Formula  Space group  System  Functional  ΔHf [eV/atom]  experiment
CaInSe2  P4/nmm  -  r2SCAN+rVV10  -1.42  -
Ba2HgSr2  I4/mmm  -  r2SCAN meta-GGA  -0.25  -
Br2CsO4Sb3  Amm2  -  r2SCAN meta-GGA  -1.37  -
Cs2SnAs2  Ibam  -  r2SCAN+rVV10  -0.60  -
Al3B4O12Sm  R32  -  r2SCAN meta-GGA  -3.08  -
CaSe2Th  R3m  -  r2SCAN meta-GGA  -1.95  -
HgPd2Se3  P-3m1  -  r2SCAN+rVV10  -0.38  -
In2MgP4Sn  I-4  -  r2SCAN+rVV10  -0.37  -
BeNaSb  P63/mmc  -  r2SCAN meta-GGA  -0.30  -
BH4Na2  P21/m  -  r2SCAN meta-GGA  -0.28  -
BiRhO  P4/nmm  -  DFT (PBE)  -0.23  -
IrRh4Sc  C2/m  -  DFT (PBEsol)  -0.41  -
CaSi4Y  P-3m1  -  r2SCAN meta-GGA  -0.45  -
Ga2RaS4  Cccm  -  r2SCAN meta-GGA  -1.38  -
NbNiTe2  Pmna  -  r2SCAN+rVV10  -0.49  -
AgF4Sc  P21/c  -  r2SCAN+rVV10  -3.22  -
rock-salt FNa  Fm-3m  -  r2SCAN meta-GGA  -2.95  formation enthalpy = -2.982 eV/atom (298 K)
TaOsGe  F-43m  -  r2SCAN meta-GGA  -0.16  -
C3Na2O4Ti5  R-3m  -  r2SCAN meta-GGA  -2.03  -
CNb2Sn MAX phase  -  -  r2SCAN meta-GGA  -0.49  -
I6K2MgPb  P312  -  r2SCAN+rVV10  -1.22  -
CsAuH3  P42/mnm  -  r2SCAN+rVV10  -0.26  -
Ba2CaO6U  Fm-3m  -  r2SCAN meta-GGA  -3.37  Ba2CaO6U (perovskite type): formation enthalpy = -3295.8 kJ/mol (298.15 K, solution calorimetry)
Au3Lu2  I4/mmm  -  r2SCAN meta-GGA  -0.91  -
FNbO3Ra  Cmc21  -  r2SCAN meta-GGA  -3.27  -
Ge2LiNi  Pbam  -  r2SCAN meta-GGA  -0.24  -
P4PdS5  Pbca  -  r2SCAN+rVV10  -0.26  -
LiSn3  F-43m  -  r2SCAN meta-GGA  -0.11  -
ScBe2B2C  I4/mmm  no spin  r2SCAN meta-GGA  -0.29  -
LaPt2Si2Sr  P-6m2  -  r2SCAN meta-GGA  -1.09  -
Pb2Ge7Te9  P31m  -  r2SCAN+rVV10  -0.12  -
BLiS4Zn2  Pmn21  -  r2SCAN meta-GGA  -0.94  -